mBJ gives Na$_2$FeF$_4$ (space group Cmmm) a calculated minimum direct gap minus fundamental gap with the modified Becke–Johnson potential of 0.11 eV. mBJ predicts that Tl$_3$BiTe$_3$ (space group R3c) has a calculated minimum direct gap minus fundamental gap with the modified Becke–Johnson potential of 0.19 eV. mBJ gives KCuSe (space group P63/mmc) a calculated minimum direct gap minus fundamental gap with the modified Becke–Johnson potential of 0.00 eV. mBJ predicts that TiGeTe2Se (space group Pnma) has a calculated minimum direct gap minus fundamental gap with the modified Becke–Johnson potential of 0.06 eV.